According to DFT (PBEsol), NaGeCl3 (space group R3c) (+2.25% biaxial strain in the (0001) plane, other dimensions held) has a lowest ω_opt(Γ) (< 0 if imaginary) of 44.54 1/cm, a one-third of the trace of the high-frequency dielectric tensor of 3.160, a polarization-averaged long-wavelength refractive index of 1.778 and an optical anisotropy Δn (ne − no) of -0.022. At the MS-PBEl level, ordered Hf0.8Zr0.2SSe (space group P3m1) shows an electron effective mass m* of 0.63 m_e.